We ran ωB97M-V//ωB97X-D3(BJ) on gaseous NbF4(OMe2) (name: (dimethyl ether)tetrafluoroniobium) (remark: not checked against measurements) and found that its adiabatic electron affinity (optimised anion fragmented but still loosely held together) is 0.99 eV.

We ran ωB97M-V//ωB97X-D3(BJ) on gaseous Te(OtBu) (name: (tert-butoxo)tellurium) (remark: not checked against measurements) and found that its adiabatic electron affinity is 1.83 eV.

When gaseous AuBr2 (name: gold dibromide) is calculated with PBE0-D3(BJ)//ωB97X-D3(BJ), the adiabatic electron affinity is 4.10 eV.

When gaseous LaCp(SiH3) (name: (cyclopentadienyl)(silyl)lanthanum) is calculated with ωB97M-V//ωB97X-D3(BJ) (remark: not checked against measurements; a ground state's spin is unsure; spin-contaminated), the adiabatic electron affinity is 0.80 eV.